First-principles data

A sheet of BiSb₃S₆ was studied in HSE06, where its calculated smallest direct gap equals 1.548 eV.
Li₂VNbS₆ in R3̄ was studied in PBE, where its volume equals 18 Å³ per atom.
Fe₃NiB₂ in Fmm2 (+2.4% [100]/[010] shear strain) was studied in PBEsol, where its mean distance to the nearest neighbour equals 2.110 Å, its shortest distance from B to its first shell of neighbours equals 2.082 Å and its longest distance from B to its first shell of neighbours equals 2.150 Å.
Within PBEsol, ordered TiTa₀.₅Nb₀.₅Co₄ in R3m (at 7.5 GPa) is found to have a lattice constant a of 4.631 Å, a lattice constant c of 22.68 Å, a density of 9.949 g/cm³, a mean distance to the nearest neighbour of 2.419 Å, a shortest distance from Co to its first shell of neighbours of 2.297 Å and a longest distance from Co to its first shell of neighbours of 2.789 Å.
In4P3Sb in Amm2 was studied in GFN1-xTB (tight binding), where its volume equals 28 Å³ per atom.
Al in Fm-3m was studied in r2SCAN+D3(BJ), where its density of states within about 0.2 eV of the Fermi level equals 0.349 states/eV per atom, its mean Fermi velocity equals 15.28 10⁵ m/s, its shear modulus (Hill average) equals 48.72 GPa, its Young's modulus (Hill average) equals 125.3 GPa, its elastic constant C11 equals 153.4 GPa and its elastic constant C12 equals 69.56 GPa. In the lab, Al (Fm-3m) shows a shear modulus of 25.5 GPa (polycrystal, 293 K), a Young's modulus of 70 GPa (bulk), a C11 of 108.2 GPa (fcc) and a C12 of 63 GPa (single crystal, 300 K).
Within PBEsol, marcasite-type FeP₂ in Pnnm is found to have a volume of 12 Å³ per atom.
BiAgO₂ in R3̄m was studied in PBEsol, where its density equals 7.984 g/cm³, its mean distance to the nearest neighbour equals 2.121 Å, its lattice constant a equals 3.645 Å, its lattice constant c equals 18.92 Å and its mean distance from the Bi site to its 6 nearest neighbours equals 2.384 Å.